Computed values

compound  space group  case  functional  remark  result
Ni5GeAs2  Immm  (001) surface, 5.6 Å film  HISS  doubtful: it includes the strain energy of another functional's geometry  surface energy 1.44 J/m²
L12-ordered Au₃Cu  -  manganese dopant on a copper site (Mn(Cu)), 25% Mn doping  r2SCAN+rVV10  -  density of states within about 0.4 eV of the Fermi level 0.293 states/eV per atom; spin polarisation near the Fermi level -10.35 %; net spin moment of the cell 4.756 μB; largest spin moment on one atom 4.444 μB
rhombohedral Hf₅NbN₆  No. 155  -  r2SCAN+SOC  -  density of states within about 0.4 eV of the Fermi level 0.276 states/eV per atom
monoclinic CaPb₂SnS₄  No. 10  -  r2SCAN  -  energy of formation -1.04 eV per atom
monoclinic Ru₅PdGa₆  No. 12  cadmium dopant on a gallium site (Cd(Ga)) (next to 6 Ga, 1 Pd and 7 Ru), 1 out of 12  HSE06  -  density of states within about 0.4 eV of the Fermi level 0.389 states/eV per atom
rhombohedral RbCrSe₂  No. 166  neutral interstitial rubidium (Rbᵢ), periodic cell with 28 atoms  MS0  -  net spin moment of the cell 22 μB; largest spin moment on one atom 3.230 μB
Li7TaO6  R3  As substituting for Li (site 1 of 3), 1 in 14  HSE06  doubtful: it includes the strain energy of another functional's geometry  substitution energy 6.03 eV
La3YBi4  Cmmm  -  PET-OMat-S (machine-learned potential)  -  bulk modulus 47 GPa
B19′ TiPd(010)  -  11.3 Å thin film  r2SCAN  -  density of states within about 0.2 eV of the Fermi level 1.234 states/eV per atom
monoclinic LuSeO₃F(010)  No. 11  13.8 Å thin film  PBEsol  -  electron affinity 3.07 eV
In4AlN5  I-4m2  -  MS1  -  computed widest gap near the Fermi level 0.218 eV; computed gap between filled and empty levels 0.218 eV
monoclinic Al₆As₅Se  No. 12  -  MACE-MPA-0 (machine-learned potential)  -  energy of formation -0.30 eV per atom